Calculated properties

At the PBEsol level, silver indium telluride (AgInTe2) (R3m, #160) (remark: doubtful) shows a Fermi velocity averaged over the Fermi surface of 3.252 10⁵ m/s.
At the LDA level, S substituting for Se (next to 3 Sb) in a sheet of Bi2Sb4Se6Te3 (1 in 12) (remark: doubtful: it includes the strain energy of another functional's geometry) shows a ΔE_sub of -0.04 eV.
At the RPBE+D3 level, a (11-20)-oriented surface of MgCdSSe (P3m1, #156) (12.5 Å thick layer) shows a calculated direct band gap of 2.014 eV.
According to PBE+D3(BJ), C_Si[0] (site 2 of 2) in 4H-silicon carbide (P63mc, #186) (supercell of 32 atoms, under carbon-rich conditions) has a defect formation enthalpy ΔH_f of 3.27 eV.